IrRuMoMg (F4̄3m) by DFT-r2SCAN => frequency of the lowest Γ-point optical mode (negative values denote imaginary frequencies) 134.7 cm-1
ordered Ba₀.₇₅Sr₀.₂₅ (Fm3̄m) by AM05 => E_form 0.00 eV per atom
MgSi (P21/m) by DFT-r2SCAN => density of states N(E) averaged over approximately E_F ± 0.2 eV 0.190 states/eV per atom, Fermi-surface average of v_F 7.162 10⁵ m/s, direction-averaged Drude plasma frequency 3.900 eV, directionally averaged resistivity–mean free path product 26.54 10⁻¹⁶ Ω m²
ω-Ti, +2.4% uniaxial deformation along [11̄00] by AM05 => Fermi-surface average of v_F 2.041 10⁵ m/s
CoRuVSi₃ (R3m), (0001) in-plane biaxial strain of +2%, no out-of-plane cell relaxation by DFT-PBEsol => frequency of the lowest Γ-point optical mode (negative values denote imaginary frequencies) 138.8 cm-1
GaInScN₃ (P3m1) by DFT-PBEsol => elastic stiffness constant C13 100.6 GPa, elastic stiffness constant C33 397.2 GPa, elastic stiffness constant C44 94.40 GPa, Poisson's ratio (Voigt–Reuss–Hill average) 0.280, polycrystalline longitudinal sound velocity 7.102 km s⁻¹, v_t (polycrystal) 3.928 km s⁻¹
TlBaO₆I (P312) by DFT-r2SCAN => cell parameter a 5.574 Å, lattice parameter c 5.606 Å, crystallographic density D_x 6.215 g/cm^3, average nearest-neighbor distance ⟨d_NN⟩ 2.025 Å
RhCoLa₂Si₆ (Amm2) by r²SCAN+rVV10 => average volume per atom 17.2 Å³/atom
Zn₃LaSi (P4mm) by DFT-PBEsol => elastic stiffness constant C33 151.6 GPa, elastic stiffness constant C44 74.37 GPa, direction-averaged Drude plasma frequency 4.179 eV, basal-plane Drude plasma energy ħω_p 4.146 eV, free-carrier plasma energy in the c direction 4.245 eV, directionally averaged resistivity–mean free path product 18.46 10⁻¹⁶ Ω m²
Rh₆Sm₂BC (Fm3̄m) by DFT-PBEsol => average volume per atom 14.5 Å³/atom
Sc2In2Y3N7 (R3m) by PET-OMat-S (machine-learned potential) => average volume per atom 13.3 Å³/atom
MgIn2GeN4 (I-42m) by DFT-PBEsol => directional harmonic mean hole mass ⟨1/m_h*⟩⁻¹ 0.271 m0, isotropic shear modulus μ (Hill approximation) 65.57 GPa, Young's modulus (Voigt–Reuss–Hill average) 170.8 GPa, elastic stiffness constant C11 203.4 GPa, elastic stiffness constant C12 110.8 GPa
ZnTi₂N MAX phase, +2% isotropic strain within the (0001) plane by HISS => calculated bandgap 0.00 eV
AlAg₇ (Fm3̄m) by DFT-r2SCAN => E_form -0.02 eV per atom
Pt₁₀RhIr (I4/mmm), pressure: 4.5 GPa by HSEsol => average volume per atom 14.4 Å³/atom
LuIrCoIn (F-43m) by DFT-HSE06 (remark: without LO-TO splitting) => highest optical phonon frequency at Γ 188 cm-1
AgW₃ (Pm3̄m) by HISS => calculated bandgap 0.00 eV
PdBaO₃ (R3̄) by PET-OMat-S (machine-learned potential) => bulk modulus 89 GPa
Nb₂TaAs₅ (Cmc2₁) by DFT (LDA) => calculated bandgap 0.00 eV
HgAg₂GeS₂Te₂ (Fmm2) by DFT-HSE06 (remark: doubtful) => calculated lowest direct band-gap energy E_dir 0.612 eV
Si₆GeC₅ (P31m) by DFT-PBEsol => average volume per atom 11.7 Å³/atom
RuV₂Ti (F4̄3m) by PET-MAD-S 1.6 (machine-learned potential) => frequency of the lowest Γ-point optical mode (negative values denote imaginary frequencies) 214.5 cm-1
Ba₂NF (R3̄m), +0.8% isotropic strain within the (0001) plane by DFT-r2SCAN => cell parameter a 4.026 Å, lattice parameter c 19.76 Å, crystallographic density D_x 5.524 g/cm^3, average nearest-neighbor distance ⟨d_NN⟩ 2.808 Å, shortest N nearest-neighbour distance 2.764 Å, longest center-to-vertex distance in the N coordination polyhedron 2.764 Å
ScTaB4 (P6/mmm) by DFT-r2SCAN => E_form -0.94 eV per atom